DFT results

1. AsSb (P63mc): r2SCAN+D3(BJ) density 5.221 g/cm³, mean distance to the nearest neighbour 2.660 Å, lattice constant a 4.875 Å, lattice constant c 6.079 Å, shortest distance from Sb to another atom 2.660 Å; vs measured: AsSb (hexagonal, R-3m): density = 6 g/cm³ (298 K)
2. Fe5Hf (F-43m), +2% equibiaxial strain in (001): GGA-PBEsol density 9.953 g/cm³, mean distance to the nearest neighbour 2.480 Å, shortest distance from Hf to its first shell of neighbours 2.751 Å, longest distance from Hf to its first shell of neighbours 2.917 Å, strain normal to the (001) plane -1.860 %
3. In4Rh6NbTi (Cmmm): r²SCAN density 10.37 g/cm³, mean distance to the nearest neighbour 2.713 Å
4. Nb4AlN3 (P63/mmc): r²SCAN density 7.333 g/cm³, mean distance to the nearest neighbour 2.265 Å, lattice constant a 3.074 Å, lattice constant c 24.38 Å, mean distance from the Nb site to its first shell of neighbours 2.193 Å
5. pyrochlore Bi2Sn2O7 (Fd-3m), +1% uniaxial strain along [110]: r²SCAN density 8.433 g/cm³, mean distance to the nearest neighbour 2.132 Å, shortest distance from Sn to its first shell of neighbours 2.063 Å, longest distance from Sn to its first shell of neighbours 2.084 Å, mean transverse strain -0.299 %
6. Ru2Co3Mo3 (Pmm2): GGA-PBEsol density 10.49 g/cm³, mean distance to the nearest neighbour 2.407 Å, lattice constant a 4.663 Å, lattice constant b 4.814 Å, lattice constant c 4.700 Å, mean distance from the Ru site to its 12 nearest neighbours 2.642 Å
7. CdMgTiSe4 (I-4): r²SCAN density 4.273 g/cm³, mean distance to the nearest neighbour 2.464 Å, lattice constant a 5.806 Å, lattice constant c 11.54 Å, mean distance from the Mg site to its 4 nearest neighbours 2.576 Å
8. Mg3Co2 (P-3m1): GGA-PBEsol density 3.782 g/cm³, mean distance to the nearest neighbour 2.459 Å, lattice constant a 4.297 Å, lattice constant c 5.239 Å, mean distance from the Mg site to its first shell of neighbours 2.811 Å